Simulation summary

Q: What does r²SCAN+D3(BJ)-ATM give for Ti₃ZrC₄ [No. 139]?
A: The cell volume per atom is 11 Å^3/atom.